First-principles data

InN(000-1) surface with spectator H adatoms away from the reaction site, reaction C2H5* + H* → C2H6(g) (recombinative desorption) at two neighbouring top atoms (N-C2H5 and N-H), H adatoms at 0.75 per surface atom, 1.30 nm² cell / r2SCAN+rVV10 (remark: its electronic state is in doubt) / C-H distance at the transition state (a bond that the reaction forms) 1.27 Å / N-C distance at the transition state (a bond that the reaction breaks) 4.26 Å / N-H distance at the transition state (a bond that the reaction breaks) 1.34 Å / lower bound on the transition state's imaginary frequency 1234 cm-1